DFT results

Calculations on AlCuNiTa (F-43m) with DFT-PBEsol yield a volume of 13.3 Å³ per atom.
With PBEsol+SOC, we obtain for V4Se5S3 (Cm) a magnetic moment of 0.26 μB per atom.
Calculations on AlIn5P4As2 (P3m1) with DFT-PBEsol yield a transverse speed of sound in a polycrystal of 2.571 km/s and an elastic Debye temperature of 290.6 K.
Calculations on RuCuAl2 (Cmmm) with DFT-PBEsol yield a formation energy of -0.51 eV per atom.